Q: What does DFT-LDA give for a free-standing 2D crystal of Ge2SSe in P21/m (1L)?
A: The electron affinity χ is 3.7 eV.

Task: estimate the r2SCAN meta-GGA result for a sheet of BN in P-6m2 (3 layers).
Answer: electron affinity χ 1.1 eV
When BN (cubic, F-43m) is measured, the electron affinity is -0.3 eV.

Q: What does HSE06 hybrid DFT give for a neutral O vacancy (site 4 of 4) in HfTiO4 in P21 (24-atom cell)?
A: The computed largest gap near EF is 3.469 eV and the computed occupied-unoccupied gap is 0.445 eV.
In the lab, HfTiO4 (orthorhombic, Pbcn) shows an optical gap of 3.42 eV (film, annealed, indirect allowed transition, XPS Hf:Ti 0.38:0.62, optical absorption).

Q: What does DFT (PBEsol) give for AlGe10Si in P1 (well-separated dopants) (remark: doubtful)?
A: The pair binding energy (negative = bound) is 0.123 eV.

Q: What does DFT (PBE) give for S_F in cubic CaF2 (1 out of 16)?
A: The substitution energy is 7.1 eV.

Q: What does DFT (PBE) give for Bi_Mn in PbMnO4 in Cmmm (1-in-4 doping, with -1.2% equibiaxial strain parallel to (001), a {001} plane of the underlying tetragonal lattice) (remark: doubtful)?
A: The substitution energy is 2.4 eV.

Task: estimate the PBE0@PBE result for the (100) surface plane of zhangpeishanite (BaFCl) (thickness t = 6.5 Å).
Answer: ionisation energy 7.2 eV

Task: estimate the DFT (PBEsol) result for Cu3TaTeSe3 in R3m.
Answer: average electron effective mass 1.03 m0

Task: estimate the SevenNet-0 (machine-learned potential) result for the (11-20) surface of Ni3CuSn2 in P-6m2 (4.3 Å film).
Answer: surface energy per unit area 0.6 J m⁻²

Task: estimate the DFT-LDA result for neutral Mo_W in WMo3N4 in P-3m1 (32-atom cell, chemical potentials of the pure elements).
Answer: formation energy E_f -0.5 eV

Task: estimate the SevenNet-l3i5 (machine-learned potential) result for Te_Sb in Na9Sb2P in C2/m (1 out of 4).
Answer: substitution energy -1.2 eV

Task: estimate the DFT (PBEsol) result for VMoN2 in P-6m2.
Answer: cell volume per atom 9 Å³/atom

Task: estimate the DFT-LDA result for the (110) surface of Na2Te in Fm-3m (7.8 Å film).
Answer: electron affinity χ 3.0 eV

Task: estimate the r²SCAN+rVV10 result for GeCr2SiTe6 in R3.
Answer: maximum local spin moment 3.246 μ_B

Q: What does r2SCAN meta-GGA give for LaRhSi3 in I4mm?
A: The near-Fermi-level density of states (DOS, window half-width ≈ 0.2 eV) is 0.332 states/eV per atom.

Task: estimate the PET-MAD-S 1.6 (machine-learned potential) result for Ga4AlP5 in Imm2.
Answer: θD from the mean sound velocity 436.1 K

Task: estimate the DFT (PBEsol) result for a free-standing 2D crystal of Ta2SeS3 (remark: doubtful: the cell and its end members may not have kept one structure).
Answer: ΔE_mix vs. isostructural 2D TaS2 and 2D TaSe2 -3.099 meV atom⁻¹

Task: estimate the rev-vdW-DF2 result for a sheet of WMoS2Se2 in Pm (2 layers).
Answer: energy of cleavage 0.4 J m⁻²

Q: What does DFT (PBEsol) give for a GaInAsSb(11-20) slab in P3m1 (thickness t = 6.5 Å)?
A: The mean nearest-neighbor separation is 2.541 angstrom, the film thickness measured between the outermost atomic centers is 4.835 angstrom and the min. internuclear distance is 2.425 angstrom.

Task: estimate the DFT (PBEsol) result for the (001) surface of TiGeSi in C2/c (10.9 Å film) (remark: doubtful: it includes the strain energy of another functional's geometry).
Answer: surface energy per unit area 1.9 J m⁻²

Q: What does PW91 give for the (100) surface of MoNi3 in Pmmn (4.2 Å film)?
A: The near-Fermi-level density of states (DOS, window half-width ≈ 0.2 eV) is 0.900 states/eV per atom.

Task: estimate the MACE-MPA-0 (machine-learned potential) result for the (010) surface of In2GaPAs2 in Imm2 (4.2 Å film).
Answer: surface energy per unit area 0.4 J m⁻²

Task: estimate the DFT-LDA result for a (100) film of VO2 (about 11 Å thick, with Se for the outermost O).
Answer: electron work function 5.1 eV

Q: What does DFT (PBE) give for NbWCrN3 in P3m1?
A: The near-Fermi-level density of states (DOS, window half-width ≈ 0.4 eV) is 0.537 states/eV per atom.

Q: What does DFT (PBEsol) give for an YCrO4(001) slab in I41/a (thickness t = 11.1 Å)?
A: The mean nearest-neighbor separation is 1.798 angstrom, the film thickness measured between the outermost atomic centers is 10.16 angstrom and the min. internuclear distance is 1.669 angstrom.

Q: What does AM05 give for F_O (site 2 of 3) in Li3CrO4 in Pmn21 (x_F = 6.25%) (remark: doubtful)?
A: The total spin magnetic moment of the cell is 5 μ_B.

Task: estimate the PET-OMat-S (machine-learned potential) result for the (11-20) surface of AuCuSn2 in P-6m2 (6.3 Å film).
Answer: surface energy per unit area 0.7 J m⁻²

Task: estimate the HSE06@PBE result for a free-standing 2D crystal of MoSSe.
Answer: ionisation energy 5.7 eV

Task: estimate the MACE-MPA-0 (machine-learned potential) result for Co5Cu in Cm.
Answer: bulk modulus K 179 GPa

Q: What does PET-OMat-S (machine-learned potential) give for a Pb3SeTe2(10-10) slab in P-3m1 (thickness t = 11.6 Å)?
A: The surface energy per unit area is 0.3 J m⁻².

Task: estimate the MACE-MPA-0 (machine-learned potential) result for Y3ScSi6N8O6 in Cm.
Answer: formation energy -2.2 eV atom⁻¹

Q: What does DFT-LDA give for the (11-20) surface of Hf2Zr2C3N in R-3m (4.9 Å film)?
A: The near-Fermi-level density of states (DOS, window half-width ≈ 0.2 eV) is 0.477 states/eV per atom.